| formula | space group | case | functional | remark | result |
|---|---|---|---|---|---|
| Al3Ir | P6_3/mmc, No. 194 | Na3As structure, under uniaxial tensile stress along [2-1-10] | r²SCAN | past the first instability in r2SCAN | true axial stress σ_t under 5% tensile strain 7.92 GPa; true axial stress σ_t under 7.5% tensile strain 12.2 GPa; true axial stress σ_t under 10% tensile strain 15.9 GPa; true axial stress σ_t under 12.5% tensile strain 18.9 GPa; true axial stress σ_t under 15% tensile strain 21.1 GPa; true axial stress σ_t under 17.5% tensile strain 22.3 GPa |
| WC | P-6m2 | WC-type structure, in tension along [10-11], other stresses relaxed | RPBE | - | true axial stress σ_t under 1% tensile strain 6.14 GPa; true axial stress σ_t under 2.5% tensile strain 14.8 GPa; true axial stress σ_t under 5% tensile strain 27.2 GPa; true axial stress σ_t under 7.5% tensile strain 36.6 GPa; true axial stress σ_t under 10% tensile strain 42.6 GPa; true axial stress σ_t under 12.5% tensile strain 43.8 GPa |
| wolfram | Im-3m, No. 229 | ordered alloy with Mo on 1 of 16 W sites, charge-neutral W15Mo cell with Pm-3m symmetry, uniaxial tensile loading along [100], all other stress components relaxed to zero | PBEsol | - | true axial stress σ_t under 13.7% tensile strain 29.8 GPa; true axial stress σ_t under 15% tensile strain 29.7 GPa; true axial stress σ_t under 17.5% tensile strain 28.3 GPa |
| hafnium disulphide | P-3m1, No. 164 | 1T polytype, uniaxial tension along [10-10], all other stress components relaxed | rev-vdW-DF2 | past the first instability in r2SCAN+rVV10 | true axial stress σ_t under 15% tensile strain 14.8 GPa; true axial stress σ_t under 17.5% tensile strain 16.0 GPa; true axial stress σ_t under 20% tensile strain 16.8 GPa; true axial stress σ_t under 22.5% tensile strain 17.1 GPa; true axial stress σ_t under 25% tensile strain 17.1 GPa; true axial stress σ_t under 27.5% tensile strain 16.6 GPa |